Simulation summary

[r²SCAN] ScNi5As (P4/mmm): incompressibility = 166 GPa